Simulation summary

r2SCAN run on Mg₂Hg₂Se₃Te [R3m, No. 160], +2% (112̄0) biaxial strain, out-of-plane dimension fixed (remark: without LO-TO splitting) finished: ω_max(Γ) = 297 cm-1
PBEsol+D3 run on AgAuAl₂O₄ [P6̄m2, No. 187] finished: atomic volume = 10.9 Å³ per atom
PET-OMAD-S (machine-learned potential) run on ScGe [P2₁/m, No. 11] finished: atomic volume = 18.5 Å³ per atom
BEEF-vdW run on In₂Al₄N₅P [P3m1, No. 156] finished: ΔEf = -0.62 eV atom⁻¹
r2SCAN run on MgPb₂SnS₄ [P2/m, No. 10] (remark: without LO-TO splitting) finished: ω_max(Γ) = 248 cm-1
DD-PBE0 run on HfTi3O8 [P2/m] finished: calculated E_gap = 3.45 eV
DSH run on Cd2In2O5 [R3m] finished: calculated smallest direct gap = 2.349 eV
PBEsol run on OsTeSe [Pmn2₁, No. 31] (remark: without LO-TO splitting) finished: ω_max(Γ) = 266 cm-1
r2SCAN run on Ag₃VS₂Se₂ [Cmm2, No. 35] finished: ΔEf = -0.44 eV atom⁻¹
PBEsol run on CaFeO4 [I-4], on the lattice of CaRuO4 (remark: without LO-TO splitting) finished: ω_max(Γ) = 832 cm-1
PBEsol+DMFT run on WFeCoSi [F-43m], on the lattice of NbFeCoSi finished: calculated E_gap = 0.00 eV
r2SCAN run on ZrTi₂Pt₃Si₃ [P3m1, No. 156], -2% equibiaxial strain in (0001) finished: strain energy Es = 14.38 meV/atom, ⟨σ∥⟩ (tension positive) = -6.675 GPa